Simulation summary

crystal	space group	functional	ER of the wire-grid polarizer (WGP) at 365 nm [dB]	optical transmission through the wire-grid polarizer (WGP) at 365 nm [%]
VMnCoGa	F-43m	Meep, on r2SCAN	39.1	65
LaZnTl	P63/mmc	Meep, on r2SCAN	27.8	65